{"formula": "ordered Hf₀.₅Ti₀.₅Si₂", "sg": "F222", "xc": "PBEsol", "a [Å]": 4.895, "unit-cell edge length b [Å]": 8.381, "c lattice constant [Å]": 8.689, "theoretical density [g/cm3]": 6.311, "mean nearest-neighbour distance [Å]": 2.575, "smallest interatomic separation [Å]": 2.560}
{"formula": "IrCoCdSi", "sg": "P4mm", "xc": "PET-OMat-S (machine-learned potential)", "formation energy from the elements [eV/atom]": -0.28}
{"formula": "LiNb₂O₅(010) slab", "sg": "Pmmn", "case": "film 6.1 angstroms in thickness", "xc": "MACE-MPA-0 (machine-learned potential)", "γ_surf [J m⁻²]": 0.68}
{"formula": "Ta2W2S5Se3", "sg": "Cm", "case": "neutral S-on-Se antisite (site 1 of 3), 24-atom cell", "xc": "PBE+D3(BJ)", "average displacement of first-nearest-neighbor atoms away from the defect site [Å]": -0.061, "maximum atomic displacement in the host lattice [Å]": 0.067}
{"formula": "CoAu(110) slab", "sg": "P4/mmm", "case": "film 3.9 angstroms in thickness", "xc": "PBE", "magnetic moment [Bohr magnetons per atom]": 1.01}
{"formula": "barium(111) slab", "sg": "Fm-3m", "case": "film 7.1 angstroms in thickness", "xc": "PET-OMat-S (machine-learned potential)", "γ_surf [J m⁻²]": 0.19}
{"formula": "SnCuO₂", "sg": "P4mm", "case": "two-dimensional (2D) nanosheet, layer count 1", "xc": "PBE+D3(BJ)", "work function φ [eV]": 5.09}
{"formula": "ordered GaP₀.₅Sb₀.₅(100) slab", "sg": "Pmn2₁", "case": "film 8.3 angstroms in thickness", "xc": "MACE-MPA-0 (machine-learned potential)", "γ_surf [J m⁻²]": 0.38}
{"formula": "Mo2As2O", "sg": "R-3m", "case": "(0001) surface, 6.3 Å film", "xc": "PBEsol", "work function φ [eV]": 4.82}
{"formula": "cinnabar-type cadmium telluride(10-10) slab", "case": "film 17.0 angstroms in thickness", "xc": "PBE", "ionization potential (IP) [eV]": 4.79, "experiment": "CdTe (F-43m): ionisation energy 5.9 eV (photoemission threshold)"}
{"formula": "FeCoNi₂", "sg": "P4mm", "xc": "LDA", "computed band gap [eV]": 0.00}
{"formula": "frankdicksonite (barium fluoride)", "xc": "PBEsol", "computed band gap [eV]": 6.51, "experiment": "band gap 10.5 eV"}
{"formula": "ordered HgS₀.₂Te₀.₈", "sg": "Imm2", "xc": "PET-OMAD-S (machine-learned potential)", "softest optical mode frequency at q = 0 (negative if unstable) [cm^-1]": 12.96}
{"formula": "orthorhombic lithium magnesium nitride(001) slab", "case": "film 12.5 angstroms in thickness", "xc": "HSE06@PBE", "ionization potential (IP) [eV]": 3.64}
{"formula": "Co2NiPtB2", "sg": "Fmm2", "xc": "PBEsol", "theoretical density [g/cm3]": 11.64, "mean nearest-neighbour distance [Å]": 2.148, "average distance d_avg from Ni to the 15 nearest atoms [Å]": 2.519, "average distance d_avg from Pt to the 15 nearest atoms [Å]": 2.527}
{"formula": "Fe₃Co(010) slab", "sg": "Immm", "case": "film 7.9 angstroms in thickness", "xc": "r2SCAN", "remark": "doubtful: it includes the strain energy of another functional's geometry", "γ_surf [J m⁻²]": 2.62}